Calculated properties

| crystal | case | functional | remark | Ru impurity moment [μ_B] |
|---|---|---|---|---|
| Ru-doped Σ5 (310)[001] symmetric tilt grain boundary in fcc Cu | substituting for Cu, 1.24 solute atoms per nm² | LDA | the functionals differ on the solute's moment | 0.00 |